First-principles data

tetragonal PbMnS<sub>2</sub>O<sub>8</sub> (space group P4<sub>3</sub>2<sub>1</sub>2) was studied in HSE06, where its high-frequency relative permittivity equals 2.99, its refractive index equals 1.73, its n<sub>max</sub> − n<sub>min</sub> equals 0.013, its reflectivity below the band gap equals 0.071 and its electronic polarisability equals 15.1 Å³ per formula unit.
Within HSE06, monoclinic K<sub>2</sub>Se<sub>2</sub>O<sub>7</sub> (space group C2/c) is found to have a high-frequency relative permittivity of 2.43, a refractive index of 1.56, a n<sub>max</sub> − n<sub>min</sub> of 0.062, a reflectivity below the band gap of 0.048 and an electronic polarisability of 14.0 Å³ per formula unit.
Within HSE06, Ag3AsO4 (space group P-43n) is found to have a high-frequency relative permittivity of 4.02, a refractive index of 2.01, a n<sub>max</sub> − n<sub>min</sub> of 0.000, a reflectivity below the band gap of 0.112 and an electronic polarisability of 13.9 Å³ per formula unit.
Within r2SCAN, orthorhombic RbLiB<sub>2</sub>H<sub>8</sub> (space group Cmc2<sub>1</sub>) (remark: has imaginary modes) is found to have a high-frequency relative permittivity of 2.44, a refractive index of 1.56, a n<sub>max</sub> − n<sub>min</sub> of 0.021, a reflectivity below the band gap of 0.048, an electronic polarisability of 9.68 Å³ per formula unit and a highest longitudinal-optic (LO) polar mode frequency of 2467 1/cm.
Within HSE06, orthorhombic C<sub>6</sub>H<sub>8</sub>N<sub>2</sub>NiO<sub>4</sub>S (space group Cmcm) is found to have a high-frequency relative permittivity of 3.12, a refractive index of 1.77, a n<sub>max</sub> − n<sub>min</sub> of 0.201, a reflectivity below the band gap of 0.077 and an electronic polarisability of 18.4 Å³ per formula unit.
Within r²SCAN and r²SCAN+rVV10, monoclinic C<sub>2</sub>H<sub>4</sub>N<sub>8</sub>O<sub>2</sub>Zn (space group C2/c) is found to have a high-frequency relative permittivity of 2.84, an ionic dielectric constant of 2.40, a refractive index of 1.68, a n<sub>max</sub> − n<sub>min</sub> of 0.350, a reflectivity below the band gap of 0.065 and an electronic polarisability of 15.0 Å³ per formula unit.
Ca2B2O5 (space group P212121) was studied in r2SCAN, where its high-frequency relative permittivity equals 2.77, its ionic dielectric constant equals 4.63, its refractive index equals 1.66, its n<sub>max</sub> − n<sub>min</sub> equals 0.066, its reflectivity below the band gap equals 0.062 and its electronic polarisability equals 9.56 Å³ per formula unit.
Na3InCl6 (space group P-31c) was studied in r²SCAN and r²SCAN+rVV10, where its high-frequency relative permittivity equals 2.62, its ionic dielectric constant equals 2.79, its refractive index equals 1.62, its n<sub>max</sub> − n<sub>min</sub> equals 0.018, its reflectivity below the band gap equals 0.056 and its electronic polarisability equals 20.8 Å³ per formula unit.
Within HSE06, monoclinic DySCl (space group P2<sub>1</sub>/c) is found to have a high-frequency relative permittivity of 4.45, a refractive index of 2.11, a n<sub>max</sub> − n<sub>min</sub> of 0.173, a reflectivity below the band gap of 0.127 and an electronic polarisability of 9.40 Å³ per formula unit.
cubic NbIrBa<sub>2</sub>O<sub>6</sub> (space group Fm-3m) was studied in r2SCAN, where its high-frequency relative permittivity equals 6.86, its ionic dielectric constant equals 14.8, its refractive index equals 2.62, its n<sub>max</sub> − n<sub>min</sub> equals 0.000, its reflectivity below the band gap equals 0.200 and its electronic polarisability equals 21.1 Å³ per formula unit.
Within r²SCAN+U and HSE06, cubic strontium nickel tungstate (space group Fm-3m) (remark: has imaginary modes) is found to have a high-frequency relative permittivity of 4.35, a refractive index of 2.09, a n<sub>max</sub> − n<sub>min</sub> of 0.000, a reflectivity below the band gap of 0.124, an electronic polarisability of 15.5 Å³ per formula unit and a highest longitudinal-optic (LO) polar mode frequency of 787 1/cm.
orthorhombic Ge<sub>3</sub>O<sub>4</sub> (space group Pbam) was studied in HSE06, where its high-frequency relative permittivity equals 4.83, its refractive index equals 2.20, its n<sub>max</sub> − n<sub>min</sub> equals 0.358, its reflectivity below the band gap equals 0.140 and its electronic polarisability equals 12.1 Å³ per formula unit.
Within HSE06, hexagonal YSrSi<sub>4</sub>N<sub>7</sub> (space group P6<sub>3</sub>mc) is found to have a high-frequency relative permittivity of 4.56, a refractive index of 2.13, a n<sub>max</sub> − n<sub>min</sub> of 0.001, a reflectivity below the band gap of 0.131 and an electronic polarisability of 19.9 Å³ per formula unit.
orthorhombic LaBaON (space group Pca2<sub>1</sub>) was studied in r2SCAN, where its high-frequency relative permittivity equals 4.94, its ionic dielectric constant equals 10.7, its refractive index equals 2.22, its n<sub>max</sub> − n<sub>min</sub> equals 0.064, its reflectivity below the band gap equals 0.144 and its electronic polarisability equals 12.7 Å³ per formula unit.
Within r2SCAN, orthorhombic scandium sesquiselenide (space group Fddd) is found to have a high-frequency relative permittivity of 8.39, an ionic dielectric constant of 13.0, a refractive index of 2.90, a n<sub>max</sub> − n<sub>min</sub> of 0.044, a reflectivity below the band gap of 0.237 and an electronic polarisability of 20.6 Å³ per formula unit.
Within r²SCAN and HSE06, tetragonal TaEuNaKO<sub>5</sub> (space group P4/nmm) is found to have a high-frequency relative permittivity of 3.22, an ionic dielectric constant of 9.02, a refractive index of 1.79, a n<sub>max</sub> − n<sub>min</sub> of 0.059, a reflectivity below the band gap of 0.081 and an electronic polarisability of 13.5 Å³ per formula unit.
Within HSE06, SnSi2O6 (space group C2/c) is found to have a high-frequency relative permittivity of 2.83, a refractive index of 1.68, a n<sub>max</sub> − n<sub>min</sub> of 0.010, a reflectivity below the band gap of 0.065 and an electronic polarisability of 9.87 Å³ per formula unit.
Within HSE06, La2ZrO5 (space group Pnma) is found to have a high-frequency relative permittivity of 3.98, a refractive index of 2.00, a n<sub>max</sub> − n<sub>min</sub> of 0.021, a reflectivity below the band gap of 0.110 and an electronic polarisability of 14.9 Å³ per formula unit.
trigonal GeSb<sub>4</sub>S<sub>7</sub> (space group P-3m1) was studied in HSE06, where its high-frequency relative permittivity equals 15.8, its refractive index equals 3.97, its n<sub>max</sub> − n<sub>min</sub> equals 1.232, its reflectivity below the band gap equals 0.357 and its electronic polarisability equals 56.1 Å³ per formula unit.
orthorhombic Sm<sub>2</sub>GeB<sub>2</sub>O<sub>8</sub> (space group Pbcn) was studied in HSE06, where its high-frequency relative permittivity equals 3.41, its refractive index equals 1.85, its n<sub>max</sub> − n<sub>min</sub> equals 0.050, its reflectivity below the band gap equals 0.088 and its electronic polarisability equals 15.1 Å³ per formula unit.
Within HSE06, GeSiS3 (space group P21/c) is found to have a high-frequency relative permittivity of 5.62, a refractive index of 2.37, a n<sub>max</sub> − n<sub>min</sub> of 0.321, a reflectivity below the band gap of 0.165 and an electronic polarisability of 16.8 Å³ per formula unit.
rhombohedral VTl<sub>3</sub>F<sub>6</sub> (space group R-3m) was studied in HSE06, where its high-frequency relative permittivity equals 2.91, its refractive index equals 1.71, its n<sub>max</sub> − n<sub>min</sub> equals 0.045, its reflectivity below the band gap equals 0.068 and its electronic polarisability equals 18.0 Å³ per formula unit.
Within r2SCAN, monoclinic Al<sub>2</sub>PbSi<sub>2</sub>O<sub>8</sub> (space group C2/c) is found to have a high-frequency relative permittivity of 2.89, an ionic dielectric constant of 6.95, a refractive index of 1.70, a n<sub>max</sub> − n<sub>min</sub> of 0.021, a reflectivity below the band gap of 0.067 and an electronic polarisability of 16.5 Å³ per formula unit.
triclinic Y<sub>2</sub>CuS<sub>2</sub>O<sub>14</sub>Te<sub>2</sub> (space group P-1) was studied in r²SCAN and HSE06, where its high-frequency relative permittivity equals 3.29, its ionic dielectric constant equals 5.98, its refractive index equals 1.82, its n<sub>max</sub> − n<sub>min</sub> equals 0.115, its reflectivity below the band gap equals 0.084 and its electronic polarisability equals 29.0 Å³ per formula unit.